Calculated properties

Q: What does PET-MAD-S 1.6 (machine-learned potential) give for the Mo₂W (001) surface [No. 69] (6.7 Å film)?
A: The surface energy is 3.01 J/m2.

Q: What does PBE+D4 give for the zinc-blende ZnSe (110) surface [No. 216] (6.0 Å film) (remark: doubtful: it includes the strain energy of another functional's geometry)?
A: The surface energy is 0.56 J/m2.
When it is measured, the surface energy is 0.6 J/m² ((110) face, fracture energy, fracture experiments).

Task: estimate the r2SCAN meta-GGA result for the SnKAs (10-10) surface [No. 186] (7.1 Å film).
Answer: surface energy 0.58 J/m2

Task: estimate the DFT (PBE) result for the (101) surface of HfWO4 [P4/mmm] (5.7 Å film) (remark: doubtful: it includes the strain energy of another functional's geometry).
Answer: surface energy 0.89 J/m2

Q: What does DFT (PBEsol) give for the (110) surface of B2 MgLi [Pm-3m] (9.7 Å film)?
A: The surface energy is 0.71 J/m2.

Q: What does MACE-MPA-0 (machine-learned potential) give for the Sn₄Ni₃ (001) surface [No. 12] (15.3 Å film)?
A: The surface energy is 0.84 J/m2.

Task: estimate the DFT (PBE) result for the (001) surface of W3Mo2Si10 [C2/m] (14.8 Å film) (remark: doubtful: it includes the strain energy of another functional's geometry).
Answer: surface energy 2.16 J/m2

Q: What does DFT-LDA give for the (001) surface of Mg2LaNi [Cmcm] (4.1 Å film) (remark: doubtful: it includes the strain energy of another functional's geometry)?
A: The surface energy is 1.10 J/m2.